Calculated properties

Formula & Symmetry & System & Theory & Remark & Result \\
\hline
GeSe$_2$ (amorphous) & - & reaction Ge-Se + HCl → Ge-Cl + H-Se of one molecule with one Ge-Se bond, site selected for a low-lying product state, Ge–Se distance 2.4 Å, first shell of 4 Se for the attacked Ge and 2 Ge for the leaving Se, Ge–Se–Ge = 79° & r2SCAN+rVV10 & this method missed its lab check on reaction energies; a learned potential made the glass & free energy of reaction (each gas at 1 bar, 25 °C) 0.14 eV; free energy of reaction (each gas at 1 bar, 400 °C) 0.68 eV; free energy of reaction (each gas at 1 bar, 900 °C) 1.35 eV \\
β-Si$_3$N$_4$(0001) functionalized with NH$_2$ at 6.0/nm² and NH at 6.0/nm² & - & band of the wag of NH2 bonded to Ru and Si (mixed with the twist of NH2 bonded to Ru and Si; one mode per cell) at the reacting site after the step Ru(chd)(CO)3 → Ru(chd)(CO)2* + CO (chd = 1,3-cyclohexadiene), 1.5 nm² supercell & r2SCAN+rVV10 & such values missed their lab check in r2SCAN+rVV10; the product may have lower forms & harmonic wavenumber 963 cm-1 \\
the gas-phase dissociative ionization e⁻ + AsMe2(NEtMe) → AsMe(NEtMe)⁺ + CH3 + 2 e⁻ & - & - & r2SCAN-D4//ωB97X-D3(BJ) & not checked against measurements & thermochemical threshold energy at 0 K 8.64 eV \\
Si(110) surface with all other sites capped by H & - & band of the antisymmetric Ge-Cl stretch of Cl bonded to Ge (2 modes per cell) at the reacting site after the step GeCl4(g) → GeCl3* + Cl* (at two bonded surface atoms (bare Si and bare Si)), 1.3 nm² supercell & rev-vdW-DF2 & the product may have lower forms & harmonic wavenumber (intensity-weighted mean) 376 cm-1 \\
gas-phase dissociative ionization e⁻ + TePh2 → TePh + Ph⁺ + 2 e⁻ & - & - & B2GP-PLYP-D3(BJ)//ωB97X-D3(BJ) & not checked against measurements & thermochemical threshold energy at 0 K 10.95 eV \\
Si2N2O & Cmc21 & Cu on Si's site, charge -3, atom: N with 2 Si at 1.62 to 1.63 Å and 1 Cu at 1.95 Å, 2.0 Å from the defect & r2SCAN ΔSCF & such values missed their lab check & core-level N 1s binding-energy shift (relative to the perfect crystal) -3.85 eV; initial-state part of the N 1s shift (relative to the perfect crystal) -3.66 eV; final-state (screening) part of the N 1s shift (relative to the perfect crystal) -0.19 eV \\
bare ($\bar{1}$11) surface of monoclinic ZrO$_2$ & - & Cl atom (bonded to 2 Zr of the surface) of the adsorbed product of the step TiCl3* → TiCl2* + Cl* (earlier: TiCl4 dissociates at its bond to Cl), coverage = 0.75/nm2 & r2SCAN ΔSCF on r2SCAN+rVV10 geometries & not checked against measurements; the product may have lower forms & core-level Cl 2p3/2 binding-energy shift (relative to Cl bonded to Ti in gaseous TiCl4) -2.84 eV; initial-state part of the Cl 2p3/2 shift (relative to Cl bonded to Ti in gaseous TiCl4) -1.67 eV; final-state (screening) part of the Cl 2p3/2 shift (relative to Cl bonded to Ti in gaseous TiCl4) -1.17 eV \\
cubic hafnium carbide (HfC) & #225 & zinc diffusion via vacancies, C sublattice, paired with V_C, rich limits at the elemental references or the onset of spontaneous vacancy formation, other compounds not considered & r²SCAN & this method missed its lab check; diffusion in real samples may be far faster & activation energy of diffusion with equilibrium vacancies (Hf-rich) 3.67 eV; activation energy of diffusion with equilibrium vacancies (C-rich) 5.11 eV \\
bare Rh(111) & - & ordered monolayer of the carboxylic acid C8H8O2 (R-COOH → RCOO* + ½ H2, R = benzyl), 4.02 molecules per nm², 2 per cell & optB88-vdW on rev-vdW-DF2 geometries & this kind of calculation missed its lab check; such changes were mostly too negative; noisy by about 0.05 eV & change in work function on coating -1.25 eV \\
XeF$_2$ on the bare copper (100) surface & - & coverage 0.99 per nm², reacted: split into Xe (on Cu) and 2 × F (on Cu), 2 Xe-F bonds opened & rev-vdW-DF2 & - & shortest bond from adsorbate F to surface Cu 1.96 Å \\
YF$_3$(010) with one added YF$_3$ unit & - & reaction Y* + 3 F* + 3 SiCl4(g) → YCl3(g) + 3 SiFCl3(g) at the added Y atom (originally bonded to 6 F), surface unit cell of 1.66 nm² & RPBE//r2SCAN+rVV10 & r2SCAN+rVV10 missed its lab check on which materials etch & overall reaction energy per atom removed 0.80 eV \\
tetragonal niobium trialuminide (NbAl$_3$) & #139 & hafnium dopant on a niobium site & RPBE on r2SCAN geometries & not checked against measurements & solution energy (against bulk Hf and bulk Nb) 0.35 eV \\
initially bare VN(100), after replacing 3.0 N per nm² by 3 Cl each & - & 0.67 nm² cell & r2SCAN+rVV10 & a rebuilt layer, which a real surface needn't reach; its electronic state is in doubt & mean Bader charge before the modification (surface V bonded to 1 Cl of the added atoms) 1.69 e; mean Bader charge after the modification (surface V bonded to 1 Cl of the added atoms) 1.65 e; mean length of the intact back bonds to N before the modification (surface V bonded to 1 Cl of the added atoms) 2.039 Å; mean length of the intact back bonds to N after the modification (surface V bonded to 1 Cl of the added atoms) 2.017 Å \\
tetragonal BTO & - & iridium dopant on a barium site & r²SCAN & the perfect host is probably unstable at 0 K & Bader charge of the Ir atom (defect charge +5) 2.29 e; Bader charge of the Ir atom (defect charge +4) 2.10 e; Bader charge of the Ir atom (defect charge +3) 1.87 e; Bader charge of the Ir atom (defect charge +2) 1.68 e; Bader charge of the Ir atom (defect charge +1) 1.35 e; Bader charge of the Ir atom (defect charge 0) 0.96 e \\
an adlayer of NH2 on Al/Ru-terminated RuAl(110) & - & 1.01 nm² cell & RPBE//rev-vdW-DF2 & not checked against measurements & mean formation energy per adsorbate (13.8 per nm², against NH3(g) and H2(g)) 0.51 eV \\
gaseous AlH2(OH2) & - & name: aquadihydridoaluminium & binary-encounter-Bethe (BEB) theory on G0W0 levels//ωB97X-D3(BJ) & not checked against measurements & total electron-impact ionization cross section at 50 eV 7.26 Å²; total electron-impact ionization cross section at 70 eV 7.21 Å²; total electron-impact ionization cross section at 100 eV 6.69 Å²; total electron-impact ionization cross section at 200 eV 5.01 Å²; total electron-impact ionization cross section at 500 eV 2.84 Å²; total electron-impact ionization cross section at 1000 eV 1.70 Å² \\
Mo(110)/w-Al$_{0.67}$Sc$_{0.33}$N(0001)/Mo(110) capacitor in short circuit & - & 8 cation planes thick, ordered alloy with zigzag chains of the rarer cation, bcc Mo strained to fit the film, single domain, with Mg in place of all the outermost cations at its top interface, polarized toward the top interface & r2SCAN+rVV10 & the same calculation in HSE06 missed its lab check; an interface reacted & electron barrier (interface that the polarization points away from) 0.81 eV; electron barrier (interface that the polarization points toward) 1.01 eV; hole barrier (interface that the polarization points away from) 2.37 eV; hole barrier (interface that the polarization points toward) 2.18 eV \\
reaction HCOOH* → HCO* + OH* on Mo(321) precovered with 2.4 (Cp) per nm² & - & 1.67 nm² surface supercell & optB88-vdW//rev-vdW-DF2 & the same calculation in rev-vdW-DF2 missed its lab check on clean surfaces' barriers; the layer has a lower arrangement that the search missed; the clean surface's cell may differ in width & energy of the transition state less that on the clean surface, both relative to the gas -0.10 eV \\
3C-silicon carbide & #216 & silicon interstitial, 3C phase, defect charge +2, total spin 1, near-C3v symmetry & DD-PBE0 on HSE06 geometries & the ground state is unsure; the cell is far too small for this state & net spin on all the C atoms 0.45 electrons; net spin on all the Si atoms 1.55 electrons \\
V2AlC & P63/mmc & Y migration by the vacancy mechanism, on Al's site, paired with a vacancy of Al & RPBE on r2SCAN geometries & the same calculation in r2SCAN missed its lab check; an upper bound; diffusion in real samples may be far faster & activation energy of diffusion with equilibrium vacancies (against bulk Al) 3.14 eV \\
amorphous In-Ga-Zn-O (In:Ga:Zn = 10:1:1) & - & In atom (bonded to 5 O; to 6 O without the defect; 2.31 Å from the defect) at an O vacancy (charge 0; the missing O was bonded to 2 In and 1 Ga; nearest metals Ga at 1.5 Å, In at 1.6 Å, In at 2.3 Å, In at 3.2 Å and In at 3.5 Å) & r²SCAN & not checked against measurements; a learned potential made the glass; with the core hole its sign may differ & initial-state In 1s binding-energy shift (relative to its element's mean in the defect-free film) 0.35 eV; initial-state In 1s binding-energy shift (relative to the same atom without the defect) 0.29 eV \\
a-InGaO (In:Ga = 2:1) & - & O atom (bonded to 2 In and 1 Ga; to 3 In and 1 Ga without the defect; 3.57 Å from the defect) at an O vacancy (charge +2; the missing O was bonded to 2 In and 1 Ga; nearest metals Ga at 2.0 Å, In at 2.3 Å, In at 2.6 Å, Ga at 2.9 Å and Ga at 3.7 Å) & HSE06 on r2SCAN geometries & such values missed their lab check; a learned potential made the glass & quadrupole coupling C_Q of ¹⁷O 4.62 MHz \\
alpha-Al2O3 & R-3c & Si on Al's site next to interstitial O, charge 0, spin 1/2, about C1 symmetry, nucleus: Al with 7 O at 1.87 to 2.15 Å, 1.87 Å from the atom with the most spin & r2SCAN on HSE06 geometries & this charge is never the stable one & quadrupole coupling eQVzz/h of ²⁷Al 2.21 MHz; net spin on the atom (in its Voronoi cell) -0.006 electrons \\
perovskite-type BaTiO$_3$ in which indium replaces 1 of the titanium atoms and fluorine replaces 1 of the oxygen atoms in 8 formula units & - & lowest-energy config. found, stress = 0, SG P1, pseudocubic a ≤ b ≤ c & PBEsol on r2SCAN+rVV10 geometries & not checked against measurements & mean Born effective charge of F along a -1.20 e; mean Born effective charge of F along b -1.32 e; mean Born effective charge of F along c -2.53 e \\
quartz-type germania & - & phosphorus dopant on a germanium site complexed with an yttrium dopant on a germanium site, charge 0, C1 symmetry, local vibrational mode: the 7th highest of 9, mostly of atoms other than the defect's P, in a phonon gap & r²SCAN & - & share of the mode's kinetic energy (on an O 1.54 Å from the defect's P) 0.28; share of the mode's kinetic energy (on an O 1.56 Å from the defect's P, the higher in share of 2 such) 0.19; share of the mode's kinetic energy (on an O 1.56 Å from the defect's P, the lower in share of 2 such) 0.14; share of the mode's kinetic energy (on an O 1.49 Å from the defect's P) 0.13; share of the mode's kinetic energy (on the defect's P) 0.08; share of the mode's kinetic energy (on a nearby Ge) 0.02 \\
HZO (HfZrO$_4$) & #7 & gallium dopant on a hafnium site complexed with a nitrogen dopant on an oxygen site, ordered alloy, lowest-energy configuration for each charge state & HSE06 & its two charges lie on unlike sites or axes; not checked against measurements & transition level above valence band (+2/+1) 2.02 eV; pressure coefficient of the transition level's height above the valence band (+2/+1) 0 meV/GPa; pressure coefficient of the transition level's depth below the conduction band (+2/+1) 11 meV/GPa \\
CoSi$_2$(111) (bare, Si-Co-Si termination) & - & surface Co atom (bonded to 6 Si, and to O and W of the adsorbate; 0.5 Å below the adsorbate-free surface's top heavy atom) beside reacted WOCl4 (split into Cl2OW (on Co and Si), Cl (on Si) and Cl (on Co and Si)), coverage = 0.91/nm2 & PBEsol ΔSCF on r2SCAN+rVV10 geometries & its lab check passed, but had no case like this; its calibration, in a metal, may not carry over; other products may be lower & core-level Co 2p3/2 binding energy (from the Fermi level, calibrated to one measured line) 778.40 eV \\
clean (100) surface of germanium with p(2×2) ordering of buckled dimers & - & Si atom (in Cl5Si2; bonded to 3 Cl and Si) of reacted Si2Cl6 (split into Cl5Si2 (on Ge) and Cl (on Ge)), coverage = 0.78/nm2 & r2SCAN on r2SCAN+rVV10 geometries & other products may be lower & Bader charge of Si (ground state) 2.07 e; Bader charge of Si (with the core hole, counting its charge) 1.34 e; adsorbate's gain of Bader electrons with the core hole (which overstates the charge transfer) 0.36 \\
ZnTe (F-43m) with I replacing 3.12% of the Te atoms (5.6×10²⁰ cm⁻³) & - & non-SOC calculation, ordered array of charge-neutral dopants, undoped r2SCAN+rVV10 cell parameters & TASK on r2SCAN geometries & not checked against measurements & band velocity relative to the undoped band's (corrected for the array's band folding, at the Fermi surface) 0.97; spectral weight kept by the unfolded band (at the Fermi surface) 96 %; share of the band on I (at the Fermi surface) 2.5 %; share of the band on the replaced atom before doping (at the Fermi surface) 1.4 % \\
monoclinic gallium(III) oxide & - & nitrogen dopant on an oxygen site complexed with a zinc dopant on a gallium site, charge +2, spin 1, on the Ga site with 4 O at a mean 1.84 Å and the O site with 3 Ga at a mean 1.91 Å, about C1 symmetry, nucleus: O with 1 N at 1.27 Å and 1 Ga at 2.05 Å, 1.27 Å from the atom with the most spin & HSE06 & the ground state is unsure & net p spin on the atom (in its PAW sphere) 0.328 electrons \\
reaction Ru(cymene)(tmm)* → Ru(tmm)* + cymene* on Ru(0001) precovered with 5.0 H per nm² & - & 1.59 nm² cell, cymene: p-cymene, tmm: trimethylenemethane & harmonic transition-state theory on optB88-vdW//rev-vdW-DF2 & the same calculation in rev-vdW-DF2 missed its lab check on clean surfaces' barriers; the search may have missed a lower arrangement of the layer; the saddle is mainly another motion than the bond's breaking; may be too fast, as any rise to the separated fragments isn't counted & log10 of the forward rate constant in s⁻¹ (200 °C) 3.5; log10 of the forward rate constant in s⁻¹ (300 °C) 5.1; log10 of the forward rate constant in s⁻¹ (400 °C) 6.2 \\
InAlP$_2$:Si (P-4m2, [Si] = 6.8×10²⁰ cm⁻³, 6.25% of Al sites) & - & long-range-ordered alloy, regularly spaced neutral dopants, constrained to the pristine r2SCAN cell, no SO coupling & LAK on r2SCAN geometries & the same calculation in HSE06 missed its lab check & optical effective mass (undoped host with as many electrons in rigid bands) 0.462 m_e; unscreened plasma energy (undoped host with as many electrons in rigid bands) 1.43 eV \\